{"formula": "reaction in which aqueous H2O2 retains its O–O bond while splitting the Hf–N bond of a HfF3-NH2 cluster mimicking an oxidized hafnium nitride surface", "case": "3 further explicit waters, etchant at 1 mol/L, a path on which the metal first binds the new group", "xc": "r²SCAN-D4/SMD//B3LYP-D4", "remark": "this method missed its lab check; the change with temperature is unreliable; the metal has fewer neighbors than in many solids, so may react far more easily than its film; the metal may hold too few waters; ωB97M-V's barriers on metals are below measured ones", "log10 of the reaction rate per bond in 1/s from the Eyring equation at 80 °C with 1 M etchant": 6.1}